Sc2GaAlO6 (P-6m2), -2.25% uniaxial strain along [1-100], other dimensions held | PBEsol | hole mass (harmonic mean over directions) 1.148 m_e | energy relative to the unstrained cell 5.474 meV/atom | uniaxial stress, positive in tension -7.442 GPa
AlPb2NbO6 (Pmm2), on the lattice of ScPb2NbO6 | PBE | hole mass (harmonic mean over directions) 0.757 m_e
Zn$_2$Sn$_2$P$_3$As (C2, #5), -1% isotropic strain within the (010) plane | PBEsol | hole mass (harmonic mean over directions) 0.115 m_e | energy relative to the unstrained cell 1.626 meV/atom | mean in-plane stress, positive in tension -1.072 GPa
InGa3TeSe3 (P3m1), -2.4% biaxial strain in the (0001) plane | PBE+D3(BJ) | hole mass (harmonic mean over directions) 0.295 m_e
YTaO$_4$ (Cmmm, #65) | PBE | hole mass (harmonic mean over directions) 2.372 m_e
WSTe (Cm, #8), [100] axis strained uniaxially by -1.6% | PBE+D3(BJ) | hole mass (harmonic mean over directions) 0.995 m_e | energy relative to the unstrained cell 0.811 meV/atom | uniaxial stress, positive in tension -0.784 GPa
W$_3$MoSe$_8$ (Pmm2, #25), [010] axis strained uniaxially by -3% | GFN1-xTB (tight binding) | hole mass (harmonic mean over directions) 0.490 m_e | energy relative to the unstrained cell 4.891 meV/atom | uniaxial stress, positive in tension -3.018 GPa
ReMo2NbS8, freestanding sheet, biaxial in-plane strain ε = +2% | PBE | hole mass (harmonic mean over directions) 3.367 m_e | energy relative to the unstrained cell 11.55 meV/atom | mean in-plane stress, positive in tension 2.972 N/m